Calculated properties

A Pb-for-Ga substitution ($\mathrm{Pb_{Ga}}$) (site 5 of 7) in monoclinic Ga$_{7}$As$_{3}$Sb$_{4}$ in Cm (substitution level 1/21) was studied in GGA-PBEsol (remark: doubtful: it includes the strain energy of another functional's geometry), where its substitution energy equals 1.4 eV.